First-principles data

Li2GeN2 in P-3m1, No. 164 by DFT (r2SCAN) → mean atomic volume 9 A^3/atom
Mn3GeS4 in I4/mmm, No. 139 by hybrid DFT (HSE06) → calculated direct band gap 1.04 eV